Calculated properties

When Ru in place of Ni at the Σ = 5 (210) symmetric tilt grain boundary (tilt axis [001]) in fluorite NiSi₂ (solute on the Ni site 1.9 Å away from the interface plane, boundary area of 1.30 nm² per solute atom) is calculated with r2SCAN (remark: not checked against measurements), the impurity segregation energy with respect to a substitutional lattice site in bulk NiSi₂ (negative if bound) is 0.10 eV.